{"formula": "solid AlCe(OtBu)7", "case": "molecular crystal, space group R3, 1 formula unit per primitive cell", "xc": "rev-vdW-DF2", "remark": "this method missed its lab check on differences between like compounds", "zero-point energy contribution to the sublimation enthalpy [kJ/mol]": -1.6}
{"formula": "an extra Be atom in amorphous Ir45Ta55", "case": "relaxed from the largest voids, mean over sites", "xc": "r2SCAN meta-GGA", "remark": "a learned potential made the glass", "m_Be at the local minimum [μB]": 0, "shortest Be–X distance (X = any atom), relaxed geometry [angstrom]": 2.27}
{"formula": "CH₃OH* → CH₃O* + H* on Ru(0001) precovered with 5.9 O/nm²", "case": "surface cell area 1.02 nm²", "xc": "RPBE//rev-vdW-DF2", "Ea from the adsorbed reactant [eV]": 1.14, "reverse barrier height, Eb,rev, from products at infinite separation on the surface [eV]": 0.76, "change in transition-state energy from the clean surface, with both energies relative to the gas [eV]": 0.11}
{"formula": "gaseous HfEtCl", "case": "name: chloro(ethyl)hafnium", "xc": "binary-encounter-Bethe (BEB) theory on G0W0 levels//ωB97X-D3(BJ)", "remark": "not checked against measurements; the spin-orbit correction may lower a closed shell slightly too much", "electron collisional ionisation rate coefficient in a Maxwellian plasma with kT_e = 2 eV [m³/s]": 1.5e-15, "electron collisional ionisation rate coefficient in a Maxwellian plasma with kT_e = 3 eV [m³/s]": 7.5e-15, "electron collisional ionisation rate coefficient in a Maxwellian plasma with kT_e = 5 eV [m³/s]": 3.4e-14, "electron collisional ionisation rate coefficient in a Maxwellian plasma with kT_e = 10 eV [m³/s]": 1.4e-13}
{"formula": "compacted amorphous SiO₂", "case": "reaction Si-O + HCl → Si-Cl + H-O of one molecule with one Si-O bond, site selected for a low-lying product state, Si–O distance 1.65 Å, first shell of 4 O for the attacked Si and 2 Si for the leaving O, Si–O–Si = 123°", "xc": "r²SCAN+rVV10", "remark": "not checked against measurements; the glass is a bond-switching model", "energy of the pre-reaction complex relative to the gas-phase molecule and the bare glass [eV]": 0.49}
{"formula": "reaction Pt(CH3)3(Cp)* → Pt(CH3)3* + (Cp)* on Si-terminated PtSi(011) (axes b < a < c) precovered with 5.7 Cl per nm²", "case": "surface cell area 1.58 nm²", "xc": "optB88-vdW//rev-vdW-DF2", "remark": "the same calculation in rev-vdW-DF2 missed its lab check on clean surfaces' barriers; the surface itself rearranges; the layer rearranges into a higher form than its reference, and a lower one may exist; DFT didn't follow the whole path", "Ea from the adsorbed reactant [eV]": 0.96, "saddle-point energy with respect to the gaseous reactant [eV]": 0.36}
{"formula": "reaction Rh(CH2CHCHCH2)(Cp)* → Rh(CH2CHCHCH)(Cp)* + H* on Rh(111) precovered with 12.7 H per nm²", "case": "surface cell area 1.57 nm²", "xc": "r²SCAN+rVV10//rev-vdW-DF2", "remark": "the same calculation in rev-vdW-DF2 missed its lab check on clean surfaces' barriers; the slab's lower magnetic state isn't used; it binds differently on the clean surface", "change in transition-state energy from the clean surface, with both energies relative to the gas [eV]": 1.51}
{"formula": "(CH₃)₂NNH₂ on the methylcyclopentadienyl-modified Ir(111) slab (initial MeCp surface density 1.9 per nm²)", "case": "surface cell area 1.61 nm²", "xc": "rev-vdW-DF2", "d(N_ads–Ir_surf), shortest [angstrom]": 2.19, "intra-adsorbate C–N bond length [angstrom]": 1.45, "nitrogen–nitrogen bond length in the adsorbate [angstrom]": 1.45}
{"formula": "gallium nitride", "case": "complex of a zinc atom occupying a gallium lattice site and a zinc atom occupying a gallium lattice site, charge -1, spin 1/2, about Cs symmetry, nucleus: Ga with 4 N at 1.93 to 1.95 Å, 1.93 Å from the atom with the most spin", "xc": "r²SCAN on HSE06 geometries", "⁶⁹Ga quadrupole coupling constant [MHz]": -4.67, "spin density integrated over the atom's Voronoi cell [electrons]": -0.004}
{"formula": "clean Ta(110)", "case": "surface Ta atom (bonded to 10 Ta, and to F and S of the adsorbate; level with the adsorbate-free surface's top heavy atom; one of 2 alike) beside reacted SF6 (split into FS (on Ta) and 5 × F (on Ta)), coverage 0.81 × 10¹⁴ cm⁻²", "xc": "PBEsol ΔSCF on r²SCAN+rVV10 geometries", "remark": "its lab check passed, but had no case like this; other products may be lower", "Ta 4f7/2 core-level binding energy relative to EF (calibrated against one experimental peak) [eV]": 22.20, "Ta 4f7/2 BE shift from the substrate signal [eV]": 0.63}
{"formula": "polar orthorhombic (Pca21) Hf0.5Zr0.5O2 with Ti on 12.5% of the cation sites", "case": "(111) film at -2% biaxial strain, one quasi-random Hf14Zr14Ti4O64 cell, single domain, axis 1 the long one and 3 along the polarization as counted from fluorite", "xc": "DFT-LDA", "remark": "not checked against measurements", "stiffness matrix element C11 [GPa]": 449, "stiffness matrix element C22 [GPa]": 415, "stiffness matrix element C33 [GPa]": 380, "stiffness matrix element C23 [GPa]": 141, "stiffness matrix element C13 [GPa]": 144, "stiffness matrix element C12 [GPa]": 192}
{"formula": "wurtzite AlN co-doped with Ga (8.33% of cation sites) and Y (8.33% of cation sites)", "case": "zero stress, single Al₄₀Ga₄Y₄N₄₈ SQS, homogeneous polarization switching via the nonpolar h-BN-like phase", "xc": "DFT-LDA", "Ps = ΔP/2 along the c axis [μC/cm²]": 129.2}
{"formula": "theta-alumina", "case": "complex of a magnesium atom occupying an aluminum lattice site and a magnesium atom occupying an aluminum lattice site, charge +1, spin 3/2, on the Al site with 4 O at a mean 1.77 Å and the Al site with 6 O at a mean 1.93 Å, about C1 symmetry, nucleus: O with 3 Al at 1.78 to 1.96 Å, 4.84 Å from the atom with the most spin", "xc": "HSE06 hybrid DFT", "spin-up minus spin-down p occupation in the atom's PAW sphere [electrons]": 0.208}
{"formula": "V_O in amorphous In-Ga-Zn-O (In:Ga:Zn = 3:2:1 at. ratio)", "case": "mean over 5 sites with 2 In + 1 Ga + 1 Zn around the O site, Fermi level at the conduction band minimum, against ½O2", "xc": "HSE06 hybrid DFT", "remark": "a learned potential made the glass; not checked against measurements", "formation energy in charge state +2 [eV]": 2.96}
{"formula": "third transition state in the aqueous cleavage of the Hf-N bond of Hf(OH)3-NH2 (a cluster model of the oxidised surface of a nitride of Hf) by H2O2 (keeping its O-O bond)", "case": "3 further explicit waters, etchant at 1 mol/L, a path on which the metal first binds the new group; at this point: 2 H transfers", "xc": "B3LYP-D4/C-PCM", "Hf–N distance to the leaving group [angstrom]": 2.394, "absolute value of the imaginary frequency [cm⁻¹]": 1184}
{"formula": "argutite (germanium dioxide)", "case": "technetium atom occupying a germanium lattice site, total spin moment of 3 μB in the 0 charge state and 2 μB in the -1 charge state", "xc": "r²SCAN + one-dimensional multiphonon theory with HSE06 coupling", "remark": "one charge would lose its carrier to a band; depends on where the coupling is taken; such values missed their lab check badly, and real capture can be far faster", "electron capture cross section by direct multiphonon emission at 300 K for the defect in charge state 0 [cm²]": 4.1e-23}
{"formula": "WS₂ multilayer of 6 layers stacked AbA CaC AbA BcB CaC AbA", "case": "bottom-up stacking notation, uppercase anions", "xc": "rev-vdW-DF2", "remark": "not checked against measurements; this method probably binds layers somewhat too strongly", "binding energy per pair of adjacent layers [meV/Å^2]": 22.57}
{"formula": "a-Si₃N₄ with NH₂ and NH surface densities of 4.3 and 4.3 nm⁻²", "case": "band of the rock of CH3 bonded to N (the 3rd highest in wavenumber of 4 such; 3 modes per cell) at the reacting site after the step N-H* + Hf(NMe2)4 → N-Hf(NMe2)3* + HNMe2, cell area 1.2 nm²", "xc": "r²SCAN+rVV10", "remark": "such values missed their lab check in r2SCAN+rVV10; one small patch, and a learned potential made the glass; the product may have lower forms", "harmonic band position averaged over modes with intensities as weights [cm⁻¹]": 1154, "vibrational wavenumber in the harmonic approximation with hydrogen exchanged for deuterium [cm⁻¹]": 929}
{"formula": "cyclo[CH(SiI)CHCHCHCH] adsorbed on Si-terminated C49-TiSi2(021) (axes a < c < b)", "xc": "rev-vdW-DF2", "remark": "this method missed its lab check; some starts fell apart, so it may be short-lived", "formation energy relative to HI(g), SiH₄(g), CH₄(g) and H₂(g) [eV]": 3.71}
{"formula": "amorphous oxide of In and Zn in the atomic ratio 1:5", "case": "Zn atom (bonded to 4 O; 3.10 Å from the defect) at interstitial H (charge -1; as a hydroxyl; nearest metals Zn at 2.4 Å, Zn at 2.5 Å, Zn at 2.7 Å, Zn at 2.8 Å and Zn at 2.8 Å)", "xc": "HSE06 on r²SCAN geometries", "remark": "such values missed their lab check; a learned potential made the glass; it may ionize in a larger cell; metals trap two of the electrons, and in HSE06 such forms are almost never as stable as charge +1", "⁶⁷Zn NQCC (C_Q) [MHz]": 20.4}
{"formula": "H-decorated V_Si near the Si₂N₂O/Si(001) interface", "case": "Si side of interface 1, d = 3.5 Å", "xc": "HISS", "remark": "one site in one model; one charge is only metastable; the same calculation in HSE06 missed its lab check", "(-1/-2) charge transition level above the Si VBM [eV]": 1.50}
{"formula": "titanium silicon carbide", "sg": "P6₃/mmc, hexagonal", "case": "Reᵢ diffusion", "xc": "RPBE on r²SCAN geometries", "remark": "not checked against measurements", "Em in the (001) plane [eV]": 1.23, "upper bound on the migration barrier for three-dimensional diffusion [eV]": 8.23, "formation energy of the highest transition state for Re migration, referenced to bulk Re [eV]": 2.95}
{"formula": "cassiterite (tin dioxide)", "case": "cadmium atom occupying a tin lattice site, charge +1, spin 3/2, about C1 symmetry, nucleus: Sn with 6 O at 1.99 to 2.11 Å, 2.11 Å from the atom with the most spin", "xc": "DD-PBE0 on HSE06 geometries", "remark": "the isotropic part lacks core polarization", "isotropic ¹¹⁹Sn hyperfine coupling constant A_iso [MHz]": 51.4, "anisotropic ¹¹⁹Sn hyperfine coupling constant b (A∥ = a + 2b) [MHz]": 1.68}
{"formula": "AlClI₃* → AlI₃* + Cl* on Al/Cu-terminated θ-CuAl₂(101)", "xc": "RPBE//rev-vdW-DF2", "remark": "the path may rise further; only an estimate, as no saddle converged; further bonds break past the saddle", "Ea from the adsorbed reactant [eV]": 0.38}